Calculated properties

Formula & Symmetry & System & Functional & Remark & Result \\
\hline
bare Pd(111) surface & - & ordered monolayer of the amine C4H11N (R-NH2 → RNH2*, R = butyl), 4.36 molecules/nm², 2 per cell & optB88-vdW on rev-vdW-DF2 geometries & this kind of calculation missed its lab check; r2SCAN+rVV10's magnetism here may be an artefact; such changes were mostly too negative; noisy by about 0.05 eV & change in work function after coating (Δφ) -2.91 eV \\
amorphous HfO$_{2}$ with 6.7 OH groups/nm² & - & C atom (in CHF2; bonded to H and 2 F, and to O of the surface) of reacted CF2 (turned into CHF2 (with H from the slab, on Hf and O)), at a coverage of 0.84/nm² & r2SCAN+rVV10 & one small patch, and a learned potential made the glass; other products may be lower & bond distance R(C–H) 1.09 angstrom; smallest bond length d(C–F) 1.37 angstrom; maximum bond distance r$_{max}$(C–F) 1.46 angstrom; r(C_ads–O_surf) 1.30 angstrom; vertical offset Δz from the highest non-H atom of the pre-adsorption surface -0.3 angstrom \\
Ge interstitial in a-W$_{36}$Si$_{14}$N$_{50}$ & - & atom relaxed after insertion at the largest voids, unweighted mean over sites & RPBE on r2SCAN geometries & not checked against measurements; a learned potential made the glass; the glass settled further at some sites & formation energy in the Ge-rich limit (bulk Ge reference) 0.80 eV \\
gaseous Zn(SH) & - & name: (sulfanyl)zinc & binary-encounter-Bethe (BEB) theory on G0W0 levels//ωB97X-D3(BJ) & not checked against measurements & ionization rate constant K$_{iz}$ for Maxwellian electrons at T$_{e}$ = 2 eV 5.3e-16 m³/s; ionization rate constant K$_{iz}$ for Maxwellian electrons at T$_{e}$ = 3 eV 3.3e-15 m³/s; ionization rate constant K$_{iz}$ for Maxwellian electrons at T$_{e}$ = 5 eV 1.7e-14 m³/s; ionization rate constant K$_{iz}$ for Maxwellian electrons at T$_{e}$ = 10 eV 6.9e-14 m³/s \\
gaseous SiF3(NH3) & - & name: amminetrifluorosilicon & G0W0@ωB97X-D3(BJ)//ωB97X-D3(BJ) & not checked against measurements & negative of the energy of occupied level 1 relative to vacuum, counted from the highest, degenerate levels grouped 8.4 eV; negative of the energy of occupied level 2 relative to vacuum, counted from the highest, degenerate levels grouped 13.2 eV; negative of the energy of occupied level 3 relative to vacuum, counted from the highest, degenerate levels grouped 13.8 eV; negative of the energy of occupied level 4 relative to vacuum, counted from the highest, degenerate levels grouped 14.3 eV; negative of the energy of occupied level 5 relative to vacuum, counted from the highest, degenerate levels grouped 14.7 eV; negative of the energy of occupied level 6 relative to vacuum, counted from the highest, degenerate levels grouped 15.0 eV \\
bare Nb(110) surface & - & ordered monolayer of the amine C8H19N (R-NH2 → RNH2*, R = octyl), 5.21 molecules/nm², 2 per cell & BEEF-vdW on rev-vdW-DF2 geometries & this kind of calculation missed its lab check; such changes were mostly too negative & change in work function after coating (Δφ) -2.77 eV \\
the reaction RuCl2(CO)3* → RuCl2(CO)2* + CO* on Al-terminated RuAl(100) precovered with 5.6 CH3 per nm² & - & 1.07 nm² cell & harmonic transition-state theory on r2SCAN+rVV10//rev-vdW-DF2 & the same calculation in rev-vdW-DF2 missed its lab check on clean surfaces' barriers; the layer rearranges into a higher form than its reference, and a lower one may exist; any barrier to entering the layer is left out; may be too fast, as any rise to the separated fragments isn't counted & decadic logarithm of the reactive sticking coefficient at 300 °C in the absence of blocking by the layer 0.0 \\
clean Mo(110) surface & - & band of the antisymmetric Mo-C stretch of CH2 bonded to three Mo (one mode per cell) at the reacting site after the step Me* → CH2* + H* (earlier: Me is adsorbed alone), simulation cell of 1.1 nm² & rev-vdW-DF2 & such values missed their lab check in r2SCAN+rVV10; the product may have lower forms & harmonic vibrational frequency 365 cm-1 \\
Al(CH3)3 adsorbed on Al-terminated γ-TiAl(110) precovered with 8.8 CH3 per nm² & - & A = 1.37 nm² & rev-vdW-DF2 & the surface itself rearranges; an adsorbed state may be short-lived; it may split as it lands; the layer has a lower arrangement that the search missed; the search may have missed a lower arrangement of the layer; may include a further rebuilding of the surface; the layer is metastable & Al–C bond distance in the adsorbate 1.97 angstrom \\
Co in place of Si at the (101) twin boundary in C54-phase TiSi$_{2}$ & - & solute loading 2.49 atoms nm⁻², a the shortest axis, c the longest & r2SCAN + Landauer transport & this method missed its lab check on pure metals' clean boundaries; the functionals differ widely on the added resistance; what a magnetic solute adds depends strongly on the functional; the functionals differ on the solute's moment; may not be converged & AR_↑ 2.35 fΩ m²; spin-down specific resistance 2.88 fΩ m² \\
Zn interstitial in a-La$_{2}$O$_{3}$ & - & Fermi energy at midgap & DFT-r2SCAN & not checked against measurements; a learned potential made the glass & lowest-energy charge state 2 e \\
threefold-coordinated Ge with a dangling bond, bonded to two Ge and one Si, near the interface of SiO$_{2}$ on strain-relaxed Si$_{0.25}$Ge$_{0.75}$(001) & - & 0.5 Å into the Si0.25Ge0.75 from interface 2, total charge 0, reaction: Ge• + H2O → Ge-OH + H & r2SCAN + transition-state theory with a kT/h prefactor & one path at one site in one model; the bonds that change differ from those named; the released atom ends up bonded, not free; may include a change elsewhere in the stack; not checked against measurements & log10 of the ZPE-corrected reverse rate constant in s⁻¹ at 125 °C 4.1 \\
reaction Ru(CH3)Cp(CO)2* → RuCp(CO)2* + CH3* on Ru(0001) precovered with 6.3 CH3 per nm² & - & A = 1.59 nm² & harmonic transition-state theory on RPBE//rev-vdW-DF2 & the layer rearranges into a higher form than its reference, and a lower one may exist; the search may have missed a lower arrangement of the layer; any barrier to entering the layer is left out; may be too fast, as any rise to the separated fragments isn't counted & decadic logarithm of the reactive sticking coefficient at 300 °C in the absence of blocking by the layer -29.9 \\
Mn segregated to the coincidence interface between Rh(111) and N-terminated wurtzite AlN(000$\bar{1}$) & - & areal solute density 1/0.75 nm⁻², commensurate 4:3 surface cells, θ = 30°, ε(AlN) = -0.1%, -0.1% & DFT-r2SCAN & this method missed its lab check; an idealized interface, with no sites tried inside the AlN & Rice-Wang strengthening energy per solute atom (positive = strengthening, negative = embrittling), solute remaining on the Rh surface 0.29 eV; W$_{sep}$(segregated) − W$_{sep}$(clean), solute on the Rh free surface 0.06 J m⁻² \\
rutile TiO2 & P42/mnm & Pt on Ti's site, charge +2, spin 1, about C1 symmetry, nucleus: Pt with 6 O at 1.91 to 1.97 Å, part of the defect, 1.91 Å from the atom with the most spin & DD-PBE0 on HSE06 geometries & - & net spin within the atom's Voronoi cell 0.515 electrons \\
Si(111):OH (one OH bound to each first-layer Si) & - & etch step (*Si)3Si(OH) + HF(g) + HF(g) → (*Si)3SiF + HF(g) + H2O(g) (HF replacing OH, with a second HF as the proton's relay), in-plane cell area of 1.15 nm² & r2SCAN+rVV10 & its k-points omit Γ, so the gap may be too wide & lowest unoccupied energy level of the slab relative to vacuum after the reaction step and removal of any gaseous product -3.46 eV \\